Calculated properties

Q: What does LAK + Landauer transport give for substitutional Zn on Ru sites at the Σ3 (112)[1-10] STGB in CsCl-structured RuAl (1.15 at/nm² of solute) (remark: the same calculation in r2SCAN missed its lab check on pure metals' clean boundaries; may not be converged)?
A: The ΔRA relative to the clean boundary is 0.176 fΩ m², the Sharvin-corrected specific resistance is 0.873 fΩ m², the ⟨R⟩, average electron reflection probability is 54.3 % and the area-normalized Landauer conductance is 0.6227 ×10¹⁵ S/m².

Task: estimate the r²SCAN+rVV10 result for single In atom on freestanding h-BN monolayer with a 21.8° tilt grain boundary of pentagon-heptagon (5-7) pairs containing N-N bonds (remark: not checked against measurements; from below, a trap on the path costs more to leave).
Answer: through-sheet diffusion barrier from above, starting at the landing site 4.08 eV and permeation barrier through the sheet from the lower side, relative to the adsorption site where the atom lands 3.82 eV

Task: estimate the PBEsol result for Y-substituted wurtzite AlN (16.7% cation-site substitution) ((0001) growth plane, +3% biaxial strain, disorder represented by a single quasi-random Al40Y8N48 supercell) (remark: the same calculation in r2SCAN+rVV10 missed its lab check).
Answer: thickness-mode electromechanical coupling coefficient kt² 20.3 %

Q: What does r²SCAN+rVV10 give for the reaction C2H4(g) → C2H4* (addition to dangling bonds; one C atom bonds to the bare site) at a bare C atom on otherwise H-covered diamond(111) (a neighbouring C bears H, 0.88 nm² cell) (remark: not checked against measurements)?
A: The pre-reaction adsorption energy, negative when bound is -0.19 eV and the reaction energy ΔE, separated reactants → product is -0.63 eV.

Task: estimate the r²SCAN+rVV10 result for wurtzite GaN with Ca on 12.5% of the cation sites and Si on 12.5% of the cation sites (stress-free, one quasi-random Ga36Ca6Si6N48 cell).
Answer: average Born effective charge of Ga perpendicular to the c axis 2.67 e, mean BEC of Ga along c 2.78 e, average Born effective charge of Si perpendicular to the c axis 3.17 e, mean BEC of Si along c 3.20 e, average Born effective charge of Ca perpendicular to the c axis 2.18 e and mean BEC of Ca along c 2.20 e

Q: What does HSE06 on r²SCAN geometries give for an In atom (bonded to 6 O at 2.11 to 2.39 Å) in amorphous multicomponent oxide with In, Ga and Zn cations in a mole ratio of 5:1:3 (non-defective cell, melt-quench realization 4) (remark: such values missed their lab check, which had only other elements; a learned potential made the glass)?
A: The C_Q(¹¹⁵In) is -101 MHz.

Q: What does ωB97X-D3(BJ) give for the product complex of the gas-phase ligand exchange Rh(Me-amd)(CO)2 + AlH3 → RhH(CO)2 + AlH2(Me-amd) (singlet; Me-amd: N,N'-dimethylacetamidinate)?
A: The Al–N separation for the bond created by the reaction is 1.94 angstrom and the MBO of the Al–N bond that forms in the reaction is 1.35.

Task: estimate the r²SCAN ΔSCF on r²SCAN+rVV10 geometries result for a C atom (in C2H5Zn; bonded to 3 H and C) of reacted ZnEt2 (split into C2H5Zn (on O) and C2H5 (on Al)) on amorphous Al2O3 with a surface OH density of 7.2 nm⁻² (at a coverage of 0.45/nm²) (remark: not checked against measurements; one small patch, and a learned potential made the glass; the surface is metastable, as it has a lower form; other products may be lower).
Answer: core-level C 1s binding-energy shift (relative to C bonded to 3 H and C in gaseous ZnEt2) -0.86 eV, initial-state part of the C 1s shift (relative to C bonded to 3 H and C in gaseous ZnEt2) 0.00 eV and final-state (screening) part of the C 1s shift (relative to C bonded to 3 H and C in gaseous ZnEt2) -0.86 eV

Task: estimate the harmonic transition-state theory on r²SCAN+rVV10//rev-vdW-DF2 result for the elementary reaction Ru(acac)3(ads) → Ru(CH3C(O)CHC(CH2)O)(acac)2(ads) + H(ads) on the Ru(10-11) surface (acac: acetylacetonate) (remark: the same calculation in rev-vdW-DF2 missed its lab check on barriers; close to its periodic image, so may depend on the cell's size; the barrier may be far too high, as the path may not begin at the reactant's lowest pose).
Answer: log10(k_f/s⁻¹) at 200 °C 7.4, log10(k_f/s⁻¹) at 300 °C 8.4, log10(k_f/s⁻¹) at 400 °C 9.2 and base-10 logarithm of the per-site reverse rate constant in s⁻¹ at 300 °C and unit coverages 1.6

Task: estimate the ωB97M-V/SMD//B3LYP-D4 with no outer waters result for the aqueous conversion of [Fe(H3SiO4)2(H2O)4]⁺ (octahedral, sextet, ligand bound by 2 O, protonated at O ×6) to [Fe(H3SiO4)2(H2O)3]⁺ (trigonal bipyramidal, sextet, ligand bound by 2 O, protonated at O ×6) (balanced by liquid water; ligand, in any protonation state: silicate) (remark: not checked against measurements).
Answer: standard Gibbs energy change (ΔG°, 25 °C) 6.2 kJ/mol

Task: estimate the HSE06 on r²SCAN geometries result for an O atom (neighbours Ga at 1.85 Å (which has 3 O), In at 2.09 Å (4 O), In at 2.10 Å (6 O); 2.98 Å from the defect) at an O vacancy (charge +1; the missing O was bonded to 1 In, 1 Ga and 1 Zn; nearest metals Ga at 1.9 Å, Zn at 2.1 Å, Zn at 2.6 Å, In at 3.0 Å and Ga at 3.7 Å) in amorphous multicomponent oxide with In, Ga and Zn cations in a mole ratio of 2:1:2 (remark: a learned potential made the glass; this form is never the stable one in HSE06).
Answer: s-like net spin within the atom's PAW radius 0.007 electrons and n_p↑ − n_p↓ within the atomic PAW sphere 0.054 electrons

Task: estimate the r2SCAN result for tungsten (W) (Im-3m, cubic) (under (110)[1-10] shear, all other stress components relaxed) (remark: not checked against measurements).
Answer: engineering shear strain γ at the ideal shear strength 15.8 %